compound, space group, system, theory, net Bader charge of the Ir atom in the transition state [e], magnetic moment of Ir at the transition state [μB], transition-state relaxation volume [Å^3], minimum Ir-Ti distance at the transition state [Å], minimum Ir-Si distance at the transition state [Å]
titanium monosilicide, No. 62, "migration of the iridium interstitial, lattice constants b < c < a", DFT (r2SCAN), -2.05, 0, 25.9, 2.19, 2.26